First-principles data

Task: estimate the PBEsol result for interstitial O next to a vacancy of Cu in CuAl2 [I4/mcm] (remark: not checked against measurements).
Answer: E_f − E_f,min for O sites, Cu-rich limit bounded by zero native defect formation energy 1.24 eV, E_f − E_f,min for O sites, Al-rich limit bounded by zero native defect formation energy 0.35 eV and formation energy above that of the most favorable O site, for chemical potentials at the middle of their allowed range 0.79 eV

Task: estimate the RPBE result for interstitial O next to a vacancy of Al in Al2Y [Fd-3m] (remark: not checked against measurements).
Answer: E_f − E_f,min for O sites, Al-rich limit bounded by zero native defect formation energy 1.80 eV, E_f − E_f,min for O sites, Y-rich limit bounded by zero native defect formation energy 0.63 eV and formation energy above that of the most favorable O site, for chemical potentials at the middle of their allowed range 1.22 eV